Relaxed structures from a DFT study of SnS2 (P-3m1); 1T polytype, in shear on (0001) along [2-1-10]

They can include metastable forms, forms that only their symmetry keeps from distorting, and reference structures, such as a clean host or a free molecule. Many lattices were held, and may come from another functional.

The crystal (SnS2), relaxed in r2SCAN+rVV10 with its shear strain held at 1.4% and its other strains free:
{"group": "P-1", "cell": {"a": 3.662, "b": 3.663, "c": 5.96, "alpha": 89.2, "beta": 89.56, "gamma": 60.02}, "sites": [["S", "2i", 0.3329, 0.3288, 0.2457], ["Sn", "1a", 0, 0, 0]]}

The crystal (SnS2), relaxed in r2SCAN+rVV10 with its shear strain held at 3.5% and its other strains free:
{"group": "P-1", "cell": {"a": 3.662, "b": 3.662, "c": 5.977, "alpha": 88.0, "beta": 88.71, "gamma": 60.04}, "sites": [["S", "2i", 0.3306, 0.3226, 0.2452], ["Sn", "1a", 0, 0, 0]]}

The crystal (SnS2), relaxed in r2SCAN+rVV10 with its shear strain held at 7% and its other strains free:
{"group": "P-1", "cell": {"a": 3.66, "b": 3.66, "c": 6.032, "alpha": 86.03, "beta": 86.99, "gamma": 60.09}, "sites": [["S", "2i", 0.324, 0.3132, 0.2435], ["Sn", "1a", 0, 0, 0]]}

The crystal (SnS2), relaxed in r2SCAN+rVV10 with its shear strain held at 5.25% and its other strains free:
{"group": "P-1", "cell": {"a": 3.661, "b": 3.661, "c": 6.001, "alpha": 87.89, "beta": 87.01, "gamma": 60.07}, "sites": [["S", "2i", 0.3178, 0.3278, 0.2444], ["Sn", "1a", 0, 0, 0]]}

The crystal (SnS2), relaxed in r2SCAN+rVV10 with its shear strain held at 10.5% and its other strains free:
{"group": "P-1", "cell": {"a": 3.657, "b": 3.658, "c": 6.105, "alpha": 84.92, "beta": 84.12, "gamma": 60.15}, "sites": [["S", "2i", 0.3048, 0.3139, 0.2415], ["Sn", "1a", 0, 0, 0]]}

The crystal (SnS2), relaxed in r2SCAN+rVV10 with its shear strain held at 6.12% and its other strains free:
{"group": "P-1", "cell": {"a": 3.66, "b": 3.66, "c": 6.015, "alpha": 87.45, "beta": 86.52, "gamma": 60.08}, "sites": [["S", "2i", 0.3155, 0.326, 0.244], ["Sn", "1a", 0, 0, 0]]}

The crystal (SnS2), relaxed in r2SCAN+rVV10 with its shear strain held at 8.75% and its other strains free:
{"group": "P-1", "cell": {"a": 3.658, "b": 3.659, "c": 6.067, "alpha": 85.97, "beta": 85.07, "gamma": 60.12}, "sites": [["S", "2i", 0.309, 0.3192, 0.2425], ["Sn", "1a", 0, 0, 0]]}

The crystal (SnS2), relaxed in r2SCAN+rVV10 with its shear strain held at 7.75% and its other strains free:
{"group": "P-1", "cell": {"a": 3.659, "b": 3.66, "c": 6.047, "alpha": 86.55, "beta": 85.62, "gamma": 60.1}, "sites": [["S", "2i", 0.3114, 0.322, 0.2431], ["Sn", "1a", 0, 0, 0]]}

The crystal (SnS2), relaxed in rev-vdW-DF2 with its shear strain held at 1.4% and its other strains free:
{"group": "P-1", "cell": {"a": 3.687, "b": 3.687, "c": 5.885, "alpha": 89.2, "beta": 89.57, "gamma": 60.02}, "sites": [["S", "2i", 0.3331, 0.3289, 0.252], ["Sn", "1a", 0, 0, 0]]}

The crystal (SnS2), relaxed in rev-vdW-DF2 with its shear strain held at 3.5% and its other strains free:
{"group": "P-1", "cell": {"a": 3.686, "b": 3.687, "c": 5.901, "alpha": 88.0, "beta": 88.73, "gamma": 60.05}, "sites": [["S", "2i", 0.3309, 0.323, 0.2514], ["Sn", "1a", 0, 0, 0]]}

The crystal (SnS2), relaxed in rev-vdW-DF2 with its shear strain held at 7% and its other strains free:
{"group": "P-1", "cell": {"a": 3.684, "b": 3.684, "c": 5.956, "alpha": 87.05, "beta": 86.04, "gamma": 60.11}, "sites": [["S", "2i", 0.3138, 0.3246, 0.2497], ["Sn", "1a", 0, 0, 0]]}

The crystal (SnS2), relaxed in rev-vdW-DF2 with its shear strain held at 10.5% and its other strains free:
{"group": "P-1", "cell": {"a": 3.681, "b": 3.682, "c": 6.04, "alpha": 85.08, "beta": 84.13, "gamma": 60.16}, "sites": [["S", "2i", 0.3051, 0.3155, 0.2472], ["Sn", "1a", 0, 0, 0]]}

The crystal (SnS2), relaxed in rev-vdW-DF2 with its shear strain held at 14% and its other strains free:
{"group": "P-1", "cell": {"a": 3.678, "b": 3.679, "c": 6.111, "alpha": 82.82, "beta": 82.26, "gamma": 60.23}, "sites": [["S", "2i", 0.297, 0.3032, 0.2456], ["Sn", "1a", 0, 0, 0]]}

The crystal (SnS2), relaxed in rev-vdW-DF2 with its shear strain held at 5.25% and its other strains free:
{"group": "P-1", "cell": {"a": 3.685, "b": 3.685, "c": 5.924, "alpha": 87.94, "beta": 87.01, "gamma": 60.08}, "sites": [["S", "2i", 0.3183, 0.3283, 0.2507], ["Sn", "1a", 0, 0, 0]]}

The crystal (SnS2), relaxed in rev-vdW-DF2 with its shear strain held at 6.12% and its other strains free:
{"group": "P-1", "cell": {"a": 3.684, "b": 3.685, "c": 5.94, "alpha": 87.5, "beta": 86.53, "gamma": 60.1}, "sites": [["S", "2i", 0.3161, 0.3266, 0.2502], ["Sn", "1a", 0, 0, 0]]}

The crystal (SnS2), relaxed in rev-vdW-DF2 with its shear strain held at 9.63% and its other strains free:
{"group": "P-1", "cell": {"a": 3.681, "b": 3.682, "c": 6.015, "alpha": 85.53, "beta": 84.6, "gamma": 60.16}, "sites": [["S", "2i", 0.3075, 0.3175, 0.248], ["Sn", "1a", 0, 0, 0]]}

The crystal (SnS2), relaxed in rev-vdW-DF2 with its shear strain held at 8.18% and its other strains free:
{"group": "P-1", "cell": {"a": 3.682, "b": 3.683, "c": 5.984, "alpha": 86.42, "beta": 85.39, "gamma": 60.13}, "sites": [["S", "2i", 0.3108, 0.322, 0.2488], ["Sn", "1a", 0, 0, 0]]}

The crystal (SnS2), relaxed in rev-vdW-DF2 with its shear strain held at 8.75% and its other strains free:
{"group": "P-1", "cell": {"a": 3.681, "b": 3.683, "c": 5.995, "alpha": 86.16, "beta": 85.07, "gamma": 60.13}, "sites": [["S", "2i", 0.3092, 0.321, 0.2485], ["Sn", "1a", 0, 0, 0]]}

The crystal (SnS2), relaxed in rev-vdW-DF2 with its shear strain held at 9.19% and its other strains free:
{"group": "P-1", "cell": {"a": 3.681, "b": 3.683, "c": 6.002, "alpha": 85.89, "beta": 84.83, "gamma": 60.16}, "sites": [["S", "2i", 0.3082, 0.3196, 0.2483], ["Sn", "1a", 0, 0, 0]]}

The crystal (SnS2), relaxed in optB88-vdW with its shear strain held at 1.4% and its other strains free:
{"group": "P-1", "cell": {"a": 3.709, "b": 3.71, "c": 5.911, "alpha": 89.2, "beta": 89.57, "gamma": 60.02}, "sites": [["S", "2i", 0.3331, 0.3289, 0.2512], ["Sn", "1a", 0, 0, 0]]}

The crystal (SnS2), relaxed in optB88-vdW with its shear strain held at 3.5% and its other strains free:
{"group": "P-1", "cell": {"a": 3.709, "b": 3.709, "c": 5.925, "alpha": 88.0, "beta": 88.75, "gamma": 60.05}, "sites": [["S", "2i", 0.331, 0.323, 0.2507], ["Sn", "1a", 0, 0, 0]]}

The crystal (SnS2), relaxed in optB88-vdW with its shear strain held at 7% and its other strains free:
{"group": "P-1", "cell": {"a": 3.706, "b": 3.707, "c": 5.979, "alpha": 87.06, "beta": 86.03, "gamma": 60.11}, "sites": [["S", "2i", 0.3139, 0.3248, 0.249], ["Sn", "1a", 0, 0, 0]]}

The crystal (SnS2), relaxed in optB88-vdW with its shear strain held at 10.5% and its other strains free:
{"group": "P-1", "cell": {"a": 3.703, "b": 3.704, "c": 6.057, "alpha": 85.08, "beta": 84.12, "gamma": 60.16}, "sites": [["S", "2i", 0.3052, 0.3156, 0.2467], ["Sn", "1a", 0, 0, 0]]}

The crystal (SnS2), relaxed in optB88-vdW with its shear strain held at 14% and its other strains free:
{"group": "P-1", "cell": {"a": 3.7, "b": 3.702, "c": 6.13, "alpha": 82.89, "beta": 82.25, "gamma": 60.23}, "sites": [["S", "2i", 0.2969, 0.3041, 0.2451], ["Sn", "1a", 0, 0, 0]]}

The crystal (SnS2), relaxed in optB88-vdW with its shear strain held at 5.25% and its other strains free:
{"group": "P-1", "cell": {"a": 3.708, "b": 3.708, "c": 5.948, "alpha": 87.95, "beta": 87.01, "gamma": 60.07}, "sites": [["S", "2i", 0.3183, 0.3284, 0.25], ["Sn", "1a", 0, 0, 0]]}

The crystal (SnS2), relaxed in optB88-vdW with its shear strain held at 6.12% and its other strains free:
{"group": "P-1", "cell": {"a": 3.707, "b": 3.707, "c": 5.962, "alpha": 87.51, "beta": 86.52, "gamma": 60.09}, "sites": [["S", "2i", 0.3161, 0.3267, 0.2495], ["Sn", "1a", 0, 0, 0]]}

The crystal (SnS2), relaxed in optB88-vdW with its shear strain held at 9.63% and its other strains free:
{"group": "P-1", "cell": {"a": 3.704, "b": 3.705, "c": 6.034, "alpha": 85.54, "beta": 84.59, "gamma": 60.15}, "sites": [["S", "2i", 0.3075, 0.3178, 0.2474], ["Sn", "1a", 0, 0, 0]]}

The crystal (SnS2), relaxed in optB88-vdW with its shear strain held at 8.75% and its other strains free:
{"group": "P-1", "cell": {"a": 3.705, "b": 3.705, "c": 6.017, "alpha": 86.1, "beta": 85.07, "gamma": 60.13}, "sites": [["S", "2i", 0.3096, 0.3204, 0.2478], ["Sn", "1a", 0, 0, 0]]}
